Task: estimate the r²SCAN with a full core hole result for an O atom (neighbours Zn at 1.85 Å (which has 3 O), Zn at 2.01 Å (4 O), Zn at 2.02 Å (4 O), In at 2.24 Å (6 O)) in amorphous InGaZnO_x (In/Ga/Zn molar ratio 1/1/2) (defect-free, quenched sample 1, 1 eV broadening, energy scale calibrated to ZnO's measured peak) (remark: not checked against measurements; a learned potential made the glass).
Answer: peak cross-section of the O K-edge absorption (1st of 3 peaks) 0.96 Mb, peak cross-section of the O K-edge absorption (2nd of 3 peaks) 0.75 Mb and peak cross-section of the O K-edge absorption (3rd of 3 peaks) 0.71 Mb

Task: estimate the RPBE//rev-vdW-DF2 result for CCHCCHCO(ads) → CHCCHC(ads) + CO(ads) on Ir(111).
Answer: activation barrier from the adsorbed reactant 0.74 eV